Computed values

DFT-PBE run on TiNbCoAl₅ (space group #123) finished: crystal density = 4.564 g cm⁻³, average nearest-neighbour interatomic distance = 2.681 Å, lattice constant a = 3.792 Å, cell parameter along the c axis = 8.468 Å, average distance from the Nb site to its 12 nearest neighbors = 2.839 Å
DFT-PBEsol run on NiCo₂B (space group #62) finished: distance from nickel to the furthest atom in its first coordination sphere = 2.022 Å
TPSS run on AlBN₂ (space group #160) finished: calculated smallest valence-to-conduction band gap at the same k-point = 3.982 eV
DFT-PBEsol run on NaLaTe2 (space group R-3m) (remark: without LO-TO splitting) finished: highest Γ-point phonon frequency = 154 1/cm
PBE+U run on Rb₂KNi₃F₉ (space group #123) finished: calculated Eg sampled on the k-grid (possibly larger than the full-zone gap, set to 0 when less than 0.1 eV) = 4.59 eV
DFT (LDA) run on ordered Sn₀.₂₅Ge₀.₁₂₅Si₀.₆₂₅ (space group #111) finished: orientationally averaged effective hole mass (harmonic average) = 0.163 m_0, polycrystalline shear modulus in the Voigt-Reuss-Hill approximation = 51.19 GPa, aggregate Young's modulus Y (VRH) = 125.7 GPa, elastic constant C11 = 127.5 GPa, elastic constant C12 = 51.06 GPa, elastic constant C13 = 51.39 GPa
PBE+D3(BJ) run on NbMoSe₃Te (space group #156), biaxially strained by +1.6% in the (0001) plane, cell otherwise fixed finished: average nearest-neighbour interatomic distance = 2.607 Å, shortest Te nearest-neighbour distance = 2.786 Å, distance from tellurium to the furthest atom in its first coordination sphere = 2.786 Å
MACE-MPA-0 (machine-learned potential) run on NiO8Cl2, sheet, +0.5% biaxial strain in its plane finished: strain energy per atom = 0.148 meV atom⁻¹, mean in-plane stress (σxx + σyy)/2 (negative in compression) = 0.258 N/m
DFT-PBEsol run on Zr₄Co₂In₅ (space group #10), (001) plane strained biaxially by +1.5% finished: average DOS within approximately ±0.4 eV of the Fermi level = 0.551 states/eV per atom, strain energy per atom = 4.243 meV atom⁻¹, mean in-plane stress σ∥ (positive = tensile) = 2.440 GPa
revPBE+D3(BJ) run on ordered InSe₀.₂₅S₀.₇₅ (space group #164), P3̄m1 configuration, 17% heteroatomic pairs (remark: doubtful: it includes the strain energy of another functional's geometry) finished: energy relative to the P3m1 ordering = -0.009 meV atom⁻¹
GFN1-xTB (tight binding) run on ordered GaP₀.₂₅As₀.₇₅ (space group #121), (001) plane strained biaxially by -3% finished: volume per atom = 23 Å³ per atom
optB86b-vdW run on CuAl5 (space group P-3m1), -4.5% uniaxial strain along [0001] finished: volume per atom = 16 Å³ per atom
PET-OMat-S (machine-learned potential) run on Ca₃Ag₃P₂Sb (space group #174) finished: bulk modulus K = 58 GPa
DFT (LDA) run on SnSi3C4 (space group P-43m), -0.8% uniaxial strain along [111] finished: me* = 0.58 m_0
GFN1-xTB (tight binding) run on PbBi2Te4 (space group I-4m2), at 6 GPa finished: volume per atom = 30 Å³ per atom
MACE-MPA-0 (machine-learned potential) run on EuCaMn₄P₄ (space group #10) (remark: without LO-TO splitting) finished: highest Γ-point phonon frequency = 330 1/cm
DFT-PBEsol run on Sc2GaAlN4 (space group Imm2), +0.5% uniaxial strain along [010] finished: lattice constant a = 4.356 Å, b lattice parameter = 4.392 Å, cell parameter along the c axis = 17.07 Å, crystal density = 4.934 g cm⁻³, average nearest-neighbour interatomic distance = 2.080 Å, shortest Sc nearest-neighbour distance = 2.089 Å
DFT-r2SCAN run on ordered Na₁.₅Li₀.₅ZnS₂ (space group #44), +0.8% uniaxial strain parallel to [100] (remark: doubtful) finished: orientationally averaged effective hole mass (harmonic average) = 1.202 m_0
DFT (LDA) run on CdGa₂SnO₆ (space group #164), biaxially strained by +2% in the (0001) plane, cell otherwise fixed finished: calculated bandgap = 0.0 eV
PBE+U run on Eu₄IrTl (space group #216) finished: volume per atom = 33 Å³ per atom
SevenNet-0+D3(BJ) (machine-learned potential) run on ordered BeZn₀.₅Cd₁.₅S₃ (space group #1) finished: polycrystalline shear modulus in the Voigt-Reuss-Hill approximation = 25.43 GPa, aggregate Young's modulus Y (VRH) = 68.02 GPa, Poisson's ratio (Hill) = 0.337, aggregate compressional wave velocity VP = 4.925 km s⁻¹, transverse acoustic velocity vT in polycrystalline form = 2.441 km s⁻¹, Debye temperature from elastic constants = 301.1 K
DFT-PBEsol run on 3C-SiC (space group #216), (111) plane strained biaxially by +1% finished: calculated bandgap = 1.2 eV [measured: unstrained SiC (3C, F-43m): band gap = 2.23 eV (300 K)]
DFT (LDA) run on TiSnTaSe₆, 2D sheet finished: formation energy = -0.6 eV per atom
DFT (LDA) run on NaMgP (space group #186), (0001) plane strained biaxially by +1.5% finished: strain energy per atom = 3.896 meV atom⁻¹, mean in-plane stress σ∥ (positive = tensile) = 1.874 GPa